DFT results

| crystal | symmetry | functional | result |
|---|---|---|---|
| BiGdS3 | R3c, #161 | r2SCAN | elongation of the equilibrium shape 1 |
| IrPrCl | P-3m1, #164 | r2SCAN+D4 | elongation of the equilibrium shape 1; flatness of the equilibrium shape 13.05; share of the equilibrium shape on its main form of face 86 %; mean surface energy of the equilibrium shape 0.22 J/m²; sphericity of the equilibrium shape 0.38 |
| TiSc2N3 | I4/mmm, #139 | r2SCAN | elongation of the equilibrium shape 1; flatness of the equilibrium shape 1.023; share of the equilibrium shape on its main form of face 66 %; mean surface energy of the equilibrium shape 1.31 J/m²; formation energy of a 5 nm particle -1.953 eV per atom; sphericity of the equilibrium shape 0.81 |
| Ru4Ca3Ge4 | I-43m, #217 | r2SCAN | elongation of the equilibrium shape 1; flatness of the equilibrium shape 1; mean surface energy of the equilibrium shape 1.41 J/m²; formation energy of a 5 nm particle -0.345 eV per atom; sphericity of the equilibrium shape 0.98; share of the equilibrium shape on {100} 0.0 % |
| AlZr3N | Cmcm, #63 | r2SCAN | elongation of the equilibrium shape 1.01; flatness of the equilibrium shape 1.051; share of the equilibrium shape on its main form of face 29 %; mean surface energy of the equilibrium shape 1.98 J/m²; formation energy of a 5 nm particle -0.822 eV per atom; sphericity of the equilibrium shape 0.95 |
| CdCuAgSiSe4 | I-4, #82 | r2SCAN+rVV10 | elongation of the equilibrium shape 1; flatness of the equilibrium shape 1.373; share of the equilibrium shape on its main form of face 21 %; mean surface energy of the equilibrium shape 0.53 J/m²; formation energy of a 5 nm particle -0.332 eV per atom; sphericity of the equilibrium shape 0.94 |
| CuBiS | Pnma, #62 | r2SCAN+rVV10 | elongation of the equilibrium shape 1; flatness of the equilibrium shape 1.049; share of the equilibrium shape on its main form of face 31 %; mean surface energy of the equilibrium shape 0.45 J/m²; formation energy of a 5 nm particle -0.075 eV per atom; sphericity of the equilibrium shape 0.96 |
| Ti4Ta2C5 | C2/m | r2SCAN | elongation of the equilibrium shape 1.01; flatness of the equilibrium shape 1; share of the equilibrium shape on its main form of face 64.9 %; mean surface energy of the equilibrium shape 2.15 J/m²; formation energy of a 5 nm particle -0.735 eV per atom; sphericity of the equilibrium shape 0.82 |
| β-MgMoO4 | C2/m | r2SCAN | elongation of the equilibrium shape 1.668; flatness of the equilibrium shape 1.03; share of the equilibrium shape on its main form of face 74 %; mean surface energy of the equilibrium shape 0.37 J/m²; formation energy of a 5 nm particle -2.459 eV per atom; sphericity of the equilibrium shape 0.79 |
| Hf4C3N | R-3m, #166 | r2SCAN+rVV10 | elongation of the equilibrium shape 1; flatness of the equilibrium shape 1.01; share of the equilibrium shape on its main form of face 97 %; mean surface energy of the equilibrium shape 2.11 J/m²; formation energy of a 5 nm particle -1.152 eV per atom; sphericity of the equilibrium shape 0.81 |
| Sc3Hf2Sb3 | P63/mcm | r2SCAN | elongation of the equilibrium shape 1; flatness of the equilibrium shape 1.01; share of the equilibrium shape on its main form of face 38 %; mean surface energy of the equilibrium shape 1.27 J/m²; formation energy of a 5 nm particle -0.596 eV per atom; sphericity of the equilibrium shape 0.96 |
| ZnFe3 | Pm-3m, #221 | r2SCAN | elongation of the equilibrium shape 1; flatness of the equilibrium shape 1; share of the equilibrium shape on its main form of face 25 %; mean surface energy of the equilibrium shape 2.218 J/m²; formation energy of a 5 nm particle 0.220 eV per atom; sphericity of the equilibrium shape 0.98 |
| YWB4 | Pbam | r2SCAN+rVV10 | elongation of the equilibrium shape 1.053; flatness of the equilibrium shape 1.04; share of the equilibrium shape on its main form of face 36 %; mean surface energy of the equilibrium shape 2.86 J/m²; formation energy of a 5 nm particle -0.408 eV per atom; sphericity of the equilibrium shape 0.94 |
| MgSb2 | Immm | r2SCAN+rVV10 | elongation of the equilibrium shape 1.11; flatness of the equilibrium shape 1.067; share of the equilibrium shape on its main form of face 38 %; mean surface energy of the equilibrium shape 0.44 J/m²; formation energy of a 5 nm particle -0.041 eV per atom |
| V6O13 | C2/m, #12 | r2SCAN | elongation of the equilibrium shape 1.16; flatness of the equilibrium shape 1.88; share of the equilibrium shape on its main form of face 50 %; mean surface energy of the equilibrium shape 0.63 J/m²; formation energy of a 5 nm particle -2.523 eV per atom; sphericity of the equilibrium shape 0.79 |
| Pt6TaMg | P4/mmm, #123 | r2SCAN | elongation of the equilibrium shape 1; flatness of the equilibrium shape 1.12; mean surface energy of the equilibrium shape 2.11 J/m²; formation energy of a 5 nm particle -0.508 eV per atom; sphericity of the equilibrium shape 0.94 |
| SmRh3Ge2 | Imma | r2SCAN | elongation of the equilibrium shape 1.01; flatness of the equilibrium shape 1.034; share of the equilibrium shape on its main form of face 26 %; mean surface energy of the equilibrium shape 1.60 J/m²; formation energy of a 5 nm particle -0.684 eV per atom; sphericity of the equilibrium shape 0.95 |
| Ni3K2F8 | C2/m, #12 | r2SCAN+U | elongation of the equilibrium shape 1.21; flatness of the equilibrium shape 1.32; share of the equilibrium shape on its main form of face 29 %; mean surface energy of the equilibrium shape 0.44 J/m²; formation energy of a 5 nm particle -2.477 eV per atom; sphericity of the equilibrium shape 0.903 |
| AlGdO3 perovskite | - | r2SCAN | elongation of the equilibrium shape 1.05; flatness of the equilibrium shape 1.047; mean surface energy of the equilibrium shape 1.64 J/m²; formation energy of a 5 nm particle -3.440 eV per atom |
| stannite SnZnAg2S4 | - | r2SCAN+rVV10 | elongation of the equilibrium shape 1; flatness of the equilibrium shape 1.15; share of the equilibrium shape on its main form of face 19 %; mean surface energy of the equilibrium shape 0.61 J/m²; formation energy of a 5 nm particle -0.359 eV per atom; sphericity of the equilibrium shape 0.96 |
| K2MnS2 | Ibam | r2SCAN+rVV10 | elongation of the equilibrium shape 1.57; flatness of the equilibrium shape 1.197; share of the equilibrium shape on its main form of face 31 %; mean surface energy of the equilibrium shape 0.43 J/m²; formation energy of a 5 nm particle -1.256 eV per atom; sphericity of the equilibrium shape 0.90 |
| TiVN | P4/nmm | r2SCAN | elongation of the equilibrium shape 1; flatness of the equilibrium shape 1.19; share of the equilibrium shape on its main form of face 46 %; mean surface energy of the equilibrium shape 2.167 J/m²; formation energy of a 5 nm particle -1.137 eV per atom; sphericity of the equilibrium shape 0.84 |
| barite-type MnBaO4 | - | r2SCAN | elongation of the equilibrium shape 1.05; flatness of the equilibrium shape 1.023; share of the equilibrium shape on its main form of face 37 %; mean surface energy of the equilibrium shape 0.37 J/m²; formation energy of a 5 nm particle -2.162 eV per atom; sphericity of the equilibrium shape 0.92 |
| MgPuO4 | Cmmm | r2SCAN | elongation of the equilibrium shape 1.04; flatness of the equilibrium shape 1.35; share of the equilibrium shape on its main form of face 32 %; mean surface energy of the equilibrium shape 0.861 J/m²; formation energy of a 5 nm particle -2.688 eV per atom; sphericity of the equilibrium shape 0.91 |